DFT results

With r²SCAN+rVV10, we obtain for zinc-blende CdTe [F-43m] (at 4 GPa) a hole eff. mass (directional harmonic avg.) of 0.212 m_e. Experimentally, CdTe (F-43m) at ambient pressure has a hole mass of 0.63 m_e. Calculations on trigonal BaAlGeH [P3m1, #156] (+2% biaxial strain in (0001), no Poisson relaxation) with DFT-PBE (remark: doubtful) yield a hole eff. mass (directional harmonic avg.) of 0.544 m_e. Calculations on rock-salt SrS [Fm-3m] with LAK yield a hole eff. mass (directional harmonic avg.) of 0.605 m_e. Calculations on InAlN2 [R3m] with DFT-PBE yield a hole eff. mass (directional harmonic avg.) of 0.346 m_e. Calculations on TlCl [Fm-3m] with DFT-PBE yield a hole eff. mass (directional harmonic avg.) of 0.518 m_e. As measured, TlCl (phase not stated) has a hole mass of 0.58 m_e (longitudinal, polaron mass, 100 ellipsoid, at 5 K or lower, cyclotron resonance). With optB88-vdW, we obtain for rhombohedral lithium scandium sulfide (LiScS<sub>2</sub>) [R-3m, #166] (pressure: 4 GPa) a hole eff. mass (directional harmonic avg.) of 0.688 m_e. With TPSS, we obtain for tetragonal scandium aluminum nitride (Sc<sub>2</sub>AlN<sub>3</sub>) [I4/mmm, #139] (remark: doubtful: the gap is so narrow that the bands may be inverted) a hole eff. mass (directional harmonic avg.) of 0.339 m_e. With DFT-PBEsol, we obtain for rock-salt rubidium fluoride (remark: doubtful) a hole eff. mass (directional harmonic avg.) of 2.732 m_e.